Compound	Space group	Case	Method	Remark	Result
ZrCoSi	P4/nmm	-	SG4	-	density of electronic states g(E) within roughly 0.4 eV on either side of the Fermi level 0.732 states/eV per atom
Mg6LaCu2	P4/mmm	-	AM05	doubtful: the k-mesh, or the interpolation on it, may be too coarse	density of electronic states g(E) within roughly 0.4 eV on either side of the Fermi level 0.563 states/eV per atom
intermetallic Ru$_2$Rh$_3$Co$_5$	P3m1, #156	Fe$_\text{Co}$ defect (site 5 of 5), 20% Fe doping	r²SCAN	-	density of electronic states g(E) within roughly 0.4 eV on either side of the Fermi level 1.013 states/eV per atom; DOS spin polarization near E$_F$ -24.50 %; net spin magnetisation per cell 11.82 Bohr magnetons; highest spin magnetic moment among all atomic sites 3.028 Bohr magnetons
TaNb$_3$P$_4$ (tantalum niobium phosphide)	Cm, #8	W$_\text{Ta}$ defect (site 2 of 2), on 1 of 4 sublattice sites	HSE06	-	density of electronic states g(E) within roughly 0.4 eV on either side of the Fermi level 0.219 states/eV per atom
Cu3AgBr2Cl6	Cm	-	r²SCAN+D3(BJ)	doubtful: a missing or small moment may come from starting with too little spin, or none	density of electronic states g(E) within roughly 0.4 eV on either side of the Fermi level 0.255 states/eV per atom; DOS spin polarization near E$_F$ -31.17 %
intermetallic CaLaY$_2$In$_8$	R3m, #160	-	r²SCAN	-	density of electronic states g(E) within roughly 0.4 eV on either side of the Fermi level 0.530 states/eV per atom; mixing enthalpy with respect to R3m CaY$_3$In$_8$ and R3m CaLa$_3$In$_8$ 9.418 meV/atom
intermetallic Au$_2$Ag$_7$InSn$_2$	Amm2, #38	V$_\text{Ag}$[0] defect (next to 8 Ag and 4 Au), supercell size: 36 atoms	HSEsol	doubtful	density of electronic states g(E) within roughly 0.4 eV on either side of the Fermi level 0.265 states/eV per atom
TaNiGe (tantalum nickel germanide)	P-62m, #189	Ni$_\text{Ge}$[0] defect (next to 6 Ni and 3 Ta), supercell size: 27 atoms	HSE06	-	density of electronic states g(E) within roughly 0.4 eV on either side of the Fermi level 0.368 states/eV per atom
intermetallic Ni$_8$AgCu$_4$Sn$_3$	Pmmm, #47	Ga$_\text{Ni}$ defect (next to 2 Ag, 4 Cu, 4 Ni and 2 Sn), on 1 of 16 sublattice sites	HISS	-	density of electronic states g(E) within roughly 0.4 eV on either side of the Fermi level 0.291 states/eV per atom
intermetallic Ca$_3$Pd$_2$	R-3, #148	B$_\text{i}$[0] defect, supercell size: 30 atoms	HISS	-	density of electronic states g(E) within roughly 0.4 eV on either side of the Fermi level 0.363 states/eV per atom
Ti2SbS	R3m	neutral O interstitial, 52-atom cell	LDA	-	density of electronic states g(E) within roughly 0.4 eV on either side of the Fermi level 0.714 states/eV per atom
intermetallic LaPt$_4$CuGa$_2$	C2/m, #12	-	PBEsol	-	density of electronic states g(E) within roughly 0.4 eV on either side of the Fermi level 0.424 states/eV per atom
TiCoSi	Pnma	-	r²SCAN+rVV10	-	density of electronic states g(E) within roughly 0.4 eV on either side of the Fermi level 0.712 states/eV per atom
intermetallic Pt$_2$CuZn	P4/mmm, #123	Pd$_\text{Cu}$ defect, on 1 of 8 sublattice sites	r²SCAN	-	density of electronic states g(E) within roughly 0.4 eV on either side of the Fermi level 0.549 states/eV per atom
Mo$_2$Ta$_2$S$_3$Se$_5$	P3m1, #156	V$_\text{Se}$[0] defect (site 1 of 5), supercell size: 48 atoms	r²SCAN+rVV10	-	density of electronic states g(E) within roughly 0.4 eV on either side of the Fermi level 0.402 states/eV per atom
PdAl$_4$Si (palladium aluminum silicide)	R-3m, #166	-	N12	doubtful	density of electronic states g(E) within roughly 0.4 eV on either side of the Fermi level 0.337 states/eV per atom
intermetallic PtCu$_3$	Fmmm, #69	-	mBEEF	-	density of electronic states g(E) within roughly 0.4 eV on either side of the Fermi level 0.380 states/eV per atom
V$_5$RuSi$_2$ (vanadium ruthenium silicide)	P-4m2, #115	v$_\text{V}$[0] defect (site 2 of 2), supercell size: 32 atoms	r²SCAN+rVV10	-	density of electronic states g(E) within roughly 0.4 eV on either side of the Fermi level 0.650 states/eV per atom
HfNbMo$_2$N$_4$ (hafnium niobium molybdenum nitride)	P3m1, #156	Ta$_\text{Nb}$ defect, on 1 of 4 sublattice sites	HSE06	-	density of electronic states g(E) within roughly 0.4 eV on either side of the Fermi level 0.377 states/eV per atom
NbWPd$_2$Si$_2$ (niobium tungsten palladium silicide)	P2$_1$/m, #11	Cd$_\text{Pd}$ defect (site 1 of 2), on 1 of 8 sublattice sites	PBEsol	-	density of electronic states g(E) within roughly 0.4 eV on either side of the Fermi level 0.464 states/eV per atom
CmSe$_2$	P4/nmm, #129	Te$_\text{Se}$ defect (8-fold site), on 1 of 16 sublattice sites	PBEsol	doubtful	density of electronic states g(E) within roughly 0.4 eV on either side of the Fermi level 0.262 states/eV per atom; DOS spin polarization near E$_F$ -32.86 %
orthorhombic Mo2TiWS8	Pmm2, orthorhombic	neutral Mo(i) defect, 24-atom cell	vdW-DF-cx	doubtful: the cells may differ in a second way, such as a distortion that only some of them made, so their differences needn't come from the stated change	density of electronic states g(E) within roughly 0.4 eV on either side of the Fermi level 0.332 states/eV per atom
Ca$_2$BiAs (calcium bismuth arsenide)	P4/mmm, #123	-	PBEsol	-	density of electronic states g(E) within roughly 0.4 eV on either side of the Fermi level 0.415 states/eV per atom
intermetallic PtAu$_3$Ag$_4$	P-1, #2	-	r²SCAN	-	density of electronic states g(E) within roughly 0.4 eV on either side of the Fermi level 0.311 states/eV per atom
rock-salt ScS	Fm-3m	Se substituting for S, 6.25% Se	HSE06	-	density of electronic states g(E) within roughly 0.4 eV on either side of the Fermi level 0.444 states/eV per atom
Ru$_2$IrSi$_3$ (ruthenium iridium silicide)	P4/mmm, #123	V$_\text{Ir}$[0] defect, supercell size: 24 atoms	r²SCAN	-	density of electronic states g(E) within roughly 0.4 eV on either side of the Fermi level 0.231 states/eV per atom
intermetallic Mg$_2$La$_3$In$_4$	C2/m, #12	V$_\text{Mg}$[0] defect, supercell size: 36 atoms	PBEsol	-	density of electronic states g(E) within roughly 0.4 eV on either side of the Fermi level 0.718 states/eV per atom
Sc4Hf3ZrIr4Co4	P-43m	-	PBEsol	-	density of electronic states g(E) within roughly 0.4 eV on either side of the Fermi level 0.748 states/eV per atom; mixing enthalpy with respect to F-43m ScHfIrCo and F-43m ScZrIrCo 0.230 meV/atom
HfTe4	C2/c	Br substituting for Te, 1 in 24	LDA	-	density of electronic states g(E) within roughly 0.4 eV on either side of the Fermi level 0.285 states/eV per atom
Ni3Cu3Al2	P3m1	Sn substituting for Al (next to 6 Al and 6 Cu), 12.5% Sn	MS-PBEl	-	density of electronic states g(E) within roughly 0.4 eV on either side of the Fermi level 0.568 states/eV per atom; DOS spin polarization near E$_F$ -37.45 %; net spin magnetisation per cell 7.074 Bohr magnetons; highest spin magnetic moment among all atomic sites 0.858 Bohr magnetons
gold	Fm-3m, #225	Ag$_\text{Au}$ defect, 12.5% Ag doping	r²SCAN	-	density of electronic states g(E) within roughly 0.4 eV on either side of the Fermi level 0.293 states/eV per atom
intermetallic Ag$_9$ZnIn$_2$	P4/mmm, #123	In$_\text{Ag}$[0] defect (site 3 of 4), supercell size: 24 atoms	r²SCAN+D3(BJ)+SOC	-	density of electronic states g(E) within roughly 0.4 eV on either side of the Fermi level 0.264 states/eV per atom